Simulation summary

* AlB2-type TaB$_2$, spin-orbit: if heavy: Ziman's formula (on r2SCAN's electron-phonon coupling, with PBEsol's spin-orbit correction) d ln ρ$_e$-ph/dT at T = 300 K (r2SCAN, SOC-corrected where applicable) 0.405 % per K
* Lu3SnSe2 [Immm], spin-orbit: if heavy: Ziman's formula (on r2SCAN's electron-phonon coupling, with PBEsol's spin-orbit correction) d ln ρ$_e$-ph/dT at T = 300 K (r2SCAN, SOC-corrected where applicable) 0.348 % per K
* Zn$_4$Au$_3$Rb$_3$ [P$\bar{3}$m1]: Ziman's formula (on r2SCAN's electron-phonon coupling, with PBEsol's spin-orbit correction) d ln ρ$_e$-ph/dT at T = 300 K (r2SCAN, SOC-corrected where applicable) 0.343 % per K
* Au$_4$Ag$_4$Li [I4/mmm], spin-orbit: if heavy: Ziman's formula (on r2SCAN's electron-phonon coupling, with PBEsol's spin-orbit correction) d ln ρ$_e$-ph/dT at T = 300 K (r2SCAN, SOC-corrected where applicable) 0.348 % per K
* BaAg3AuCd [P-6m2], spin-orbit: if heavy: Ziman's formula (on r2SCAN's electron-phonon coupling, with PBEsol's spin-orbit correction) d ln ρ$_e$-ph/dT at T = 300 K (r2SCAN, SOC-corrected where applicable) 0.339 % per K
* Pd$_6$HfSc [Fm$\bar{3}$m], spin-orbit: if heavy: Ziman's formula (on r2SCAN's electron-phonon coupling, with PBEsol's spin-orbit correction) d ln ρ$_e$-ph/dT at T = 300 K (r2SCAN, SOC-corrected where applicable) 0.361 % per K
* Sc3As2Te [P63/mmc], spin-orbit: if heavy: Ziman's formula (on r2SCAN's electron-phonon coupling, with PBEsol's spin-orbit correction) d ln ρ$_e$-ph/dT at T = 300 K (r2SCAN, SOC-corrected where applicable) 0.383 % per K
* ordered Hf$_{0.25}$Zr$_{0.75}$N [P$\bar{3}$m1], spin-orbit: if heavy: Ziman's formula (on r2SCAN's electron-phonon coupling, with PBEsol's spin-orbit correction) d ln ρ$_e$-ph/dT at T = 300 K (r2SCAN, SOC-corrected where applicable) 0.457 % per K